Simulation summary

- ZrSiO4 (space group F-43m), at 1.5 GPa: DFT-PBEsol min. optical phonon freq. at Γ (imag. as negative) -50.83 1/cm, average ε∞ 2.314 [experimental value: ZrSiO4 (phase not stated) at ambient pressure: electronic permittivity = 3.8 (from refractive index squared)]
- Zr4S7Se (space group R3m): SevenNet-l3i5 (machine-learned potential) (remark: without LO-TO splitting) ω_max(Γ) 327 1/cm